the GaSb0.75As0.25/In0.1875Al0.5Ga0.3125As0.3125Sb0.6875 heterojunction, strained to InP (001) was studied in HSE06 + spin-orbit coupling, where its valence-band offset (GaSb0.75As0.25 minus In0.1875Al0.5Ga0.3125As0.3125Sb0.6875) equals 0.229 eV, its calculated band gap E_g of GaSb0.75As0.25 equals 0.634 eV and its calculated band gap E_g of In0.1875Al0.5Ga0.3125As0.3125Sb0.6875 equals 1.19 eV.